DFT results

Within DFT-r2SCAN, Ga$_{2}$Pd$_{7}$Zr (I4/mmm) is found to have an unscreened plasma energy of the conduction electrons of 3.37 eV, a minimum unscreened ħω_p over polarizations of 2.38 eV, a fraction of incident sunlight absorbed by an opaque specimen of 42 %, a T$_{vis}$ of a 10 nm film of 15 %, a spectral extent of optical hyperbolicity of 0.00 eV and an avg. Im ε$_{inter}$ for λ from 800 to 2500 nm of 27.
Ba8FeNb6O24 (C2/m) was studied in r2SCAN+U, where its calculated direct gap E$_{g}$^dir equals 1.69 eV.
Ta6Rh5Ir (Immm) was studied in DFT-r2SCAN, where its formation energy equals -0.5 eV atom⁻¹.
AsO$_{8}$P$_{2}$Rb (P$\bar{3}$) was studied in DFT-r2SCAN, where its DOS effective mass m$_{d}$* of the conduction band equals 1.3 m0, its CB effective density of states at room temperature equals 3.7e+19 per cm³, its energy separation to the next conduction band equals 3.13 eV, its hole mass equals 3.5 m0, its m$_{dh}$* equals 5.4 m0 and its valence band effective density of states N$_{v}$ at room temperature equals 3.1e+20 per cm³.
Bi$_{2}$Cs$_{2}$LuNa (Ibam) was studied in DFT-HSE06, where its calculated band gap equals 1.3 eV.
H$_{2}$KO$_{4}$P (P$\bar{1}$) was studied in r2SCAN shifted to the HSE06 gap, where its refractive index for 589 nm light polarised at an angle of 27° to the a-axis equals 1.49, its n(589 nm) at 46° from c equals 1.52 and its n(589 nm) at 44° from c equals 1.55.
Within DFT-r2SCAN, C$_{3}$Eu$_{2}$O$_{9}$ (C2) is found to have a modulus of elasticity in shear of 25.8 GPa, a Young modulus of 66.9 GPa, a Poisson's ratio σ of 0.29, a mass per unit volume of 4.02 g/cm^3, a bulk modulus B of 53.6 GPa and a universal anisotropy index (5G_V/G$_{R}$ + K$_{V}$/K$_{R}$ − 6) of 1.8.
Within r2SCAN+rVV10, NiPtTe$_{2}$ (R3m) is found to have a 3d-projected electron count per Ni site in the occupied bands of 8.9, a barycentre of the filled part of the Ni 3d band referenced to the Fermi energy of -1.92 eV, a 5d-projected electron count per Pt site in the occupied bands of 8.9, a barycentre of the filled part of the Pt 5d band referenced to the Fermi energy of -3.70 eV, a 5s-projected electron count per Te site in the occupied bands of 1.9 and a barycentre of the filled part of the Te 5s band referenced to the Fermi energy of -11.85 eV.
Within DFT-r2SCAN, B$_{4}$PtRh$_{4}$Sr$_{2}$ (Fmmm) is found to have a ρλ along the worst axis of 95.0 ×10⁻¹⁶ Ω m².
C$_{8}$H$_{9}$NO (P$\bar{1}$) was studied in r2SCAN+rVV10, where its avg. Bader charge (C) equals 0.21 e, its avg. Bader charge (H) equals 0.10 e, its avg. Bader charge (O) equals -1.25 e and its avg. Bader charge (N) equals -1.38 e.
InPtZn (F$\bar{4}$3m) was studied in DFT-r2SCAN, where its average Bader volume per Pt atom equals 25.1 Å3, its average Bader volume per Zn atom equals 14.9 Å3 and its average Bader volume per In atom equals 18.9 Å3.
Within r2SCAN+rVV10, La$_{8}$P$_{3}$PtTe$_{4}$ (R$\bar{3}$m) is found to have a saturation magnetization of 0.043 T and a spin polarization at E$_{F}$ of -26 %.
Within DFT-r2SCAN, F$_{6}$Rb$_{2}$Zn (Fm$\bar{3}$m) is found to have an energy above the convex hull of 10 meV/atom, a crystal binding energy relative to isolated atoms of 3.17 eV atom⁻¹ and a mass per unit volume of 3.83 g/cm^3.
AgLa$_{2}$Sn$_{3}$ (Fmmm) was studied in DFT-r2SCAN, where its ε$_{2}$^inter(0.5 eV) equals 28, its ε$_{2}$^inter(0.75 eV) equals 27, its ε$_{2}$^inter(1 eV) equals 27, its ε$_{2}$^inter(1.25 eV) equals 27, its ε$_{2}$^inter(1.5 eV) equals 27 and its ε$_{2}$^inter(2 eV) equals 19.
CaAu2In3 (Pmc21) was studied in DFT-r2SCAN, where its average Bader volume per Ca atom equals 14.2 Å3, its average Bader volume per Au atom equals 28.3 Å3 and its average Bader volume per In atom equals 22.5 Å3.
IrO$_{6}$Sr$_{3}$ (P1) was studied in DFT-r2SCAN, where its DOS effective mass m$_{d}$* of the conduction band equals 12 m0, its CB effective density of states at room temperature equals 1.1e+21 per cm³, its separation between the lowest conduction band and the next one of the same spin equals 0.00 eV, its m$_{dh}$* equals 13 m0, its valence band effective density of states N$_{v}$ at room temperature equals 1.1e+21 per cm³ and its energy separation to the next valence band of the same spin equals 0.03 eV.
Within r2SCAN+rVV10, Ba$_{3}$OS$_{2}$ (C2/c) is found to have a formation energy of -2.5 eV atom⁻¹.
Mo$_{4}$V$_{2}$W$_{3}$ (P$\bar{3}$m1) was studied in DFT-r2SCAN, where its distance between the nearest tungsten and molybdenum atoms equals 2.69 Å and its distance between the nearest vanadium and molybdenum atoms equals 2.70 Å.
Within r2SCAN+U+rVV10, C$_{8}$H$_{18}$N$_{2}$O$_{12}$Se$_{2}$V$_{2}$ (P$\bar{1}$) is found to have an elastic stiffness C11 of 50.1 GPa, an elastic stiffness C12 of 12.6 GPa, an elastic stiffness C13 of 16.3 GPa, an elastic stiffness C22 of 42.2 GPa, an elastic stiffness C23 of 15.1 GPa and an elastic stiffness C33 of 61.9 GPa.
Within DFT-r2SCAN, Ba2AuZn3 (Fmmm) is found to have a volume per atom of 28 Å^3/atom.
Within DFT-r2SCAN, LaRuY (P2$_{1}$/c) is found to have a ρλ along the worst axis of 69.7 ×10⁻¹⁶ Ω m².
As$_{3}$CaRh$_{4}$Sr$_{2}$ (P$\bar{4}$m2) was studied in DFT-r2SCAN, where its avg. Bader charge (Sr) equals 1.37 e, its avg. Bader charge (Ca) equals 1.25 e, its avg. Bader charge (Rh) equals -0.60 e and its avg. Bader charge (As) equals -0.52 e.
Within r2SCAN+rVV10 shifted to the HSE06 gap, Br$_{2}$Cs$_{2}$F$_{4}$Sn (I4/mmm) is found to have a long-wavelength refractive index of 1.65, an ε$_{∞}$ of 2.73, an index of refraction at 589 nm of 1.67, a static electronic birefringence of 0.105, a birefringence at 589 nm of 0.119 and a V-number of 44.
Within DFT-r2SCAN, Au$_{4}$Sc$_{5}$Sn (P4/mmm) is found to have a real part of the dielectric constant at a wavelength of 633 nm of -2.8 and an Im(ε) at 633 nm of 11.